First-principles data

InGaZnO4 (amorphous, quench rate = 270 K/ps), O atom (bonded to 1 In, 1 Ga and 1 Zn at 1.85 to 2.15 Å), defect-free, melt-quenched sample 5 by HSE06 on r2SCAN geometries (remark: such values missed their lab check; a learned potential made the glass) → quadrupole coupling C_Q of ¹⁷O 4.69 MHz